DFT results

TiNi2Te3 (#11), neutral titanium antisite on the nickel site (8-fold site), supercell size: 24 atoms, reference: pure elements by rVV10 → formation energy -0.86 eV
Hf6CuGa2 (#189), silicon dopant on a gallium site, site fraction 1/6 by HSE (remark: doubtful) → substitutional energy -0.59 eV
FeRh4Si2 (#166), chromium dopant on an iron site, site fraction 1/4 by HSE → DOS near E_F (about ±0.4 eV) 0.258 states/eV per atom, spin polarisation of the electronic states near the Fermi level 9.16 %, net spin magnetic moment per cell 16.29 Bohr magnetons, maximum site-projected spin moment 3.608 Bohr magnetons
Hf2ZrNbS8 (#164) by r²SCAN+D3(BJ) → DOS near E_F (about ±0.4 eV) 0.218 states/eV per atom
ZrMo2O8 (P-3m1) by rev-vdW-DF2 → compression modulus 31 GPa; vs experimental value: ZrMo2O8 (α, P-31c): bulk modulus = 17 GPa
Mg2Pd (#140), (101) facet, 4.2 Å slab by HSE (remark: doubtful: it includes the strain energy of another functional's geometry) → surface energy per unit area 0.97 J/m²
Ti2W4CN5 (#156), boron dopant on a carbon site, site fraction 1/4 by GGA-PBEsol → DOS near E_F (about ±0.4 eV) 0.448 states/eV per atom
CrPtNi3 (#12), (100) facet, 19.0 Å slab by HISS → work function φ 4.44 eV
Ca2Mg6Y (#191), (10-10) facet, 7.9 Å slab by GGA-PBEsol → surface energy per unit area 0.74 J/m²
TiBiAl2O6 (#146), ruthenium dopant on a titanium site, site fraction 1/4 by BEEF-vdW → DOS near E_F (about ±0.4 eV) 0.246 states/eV per atom, spin polarisation of the electronic states near the Fermi level 64.65 %, net spin magnetic moment per cell 2 Bohr magnetons, maximum site-projected spin moment 0.610 Bohr magnetons
Ti6ZnAl (#200) by MS-B86bl → DOS near E_F (about ±0.4 eV) 1.173 states/eV per atom
NaBH3 (#2) by PET-OMAD-S (machine-learned potential) → lowest zone-center optical phonon frequency (negative if imaginary) 111.6 cm^-1